Calculated properties

Compound; Space group; System; Method; Remark; Cell volume per atom [Å³/atom]
Nb2 Rh1 Si2; P4/mbm; -; GGA-PBEsol; -; 15
CsTlIn2I4; P2/m; -; BLYP; -; 53
ordered PbGe0.5Sn0.5; P3m1; under biaxial strain of -1.6% in the (0001) plane; GGA-PBEsol; -; 34
Al1 Ge1 Mn2; I4mm; +2% uniaxial strain parallel to [110]; LDA; -; 13
Al5 Rh1 Ti1; P4/mmm; -; LDA; -; 16
PtAu; P-3m1; -; PET-OMAD-S (machine-learned potential); -; 16
Br1 Cs1 F2; P63/mmc; -; BLYP; doubtful: it relaxed to a cell whose proportions differ from the given one's by over 8%; 34
As2 Nb1 Si2 Zr1; P4mm; -; MS1; -; 17